Simulation summary

Crystal & Symmetry & Case & Theory & Change in volume [%] \\
\hline
YAlN2 & P3m1, #156 & under 1.5 GPa & PBEsol & -1.060 \\
LiBaAs & P-6m2 & at 0.5 GPa & PBEsol & -1.298 \\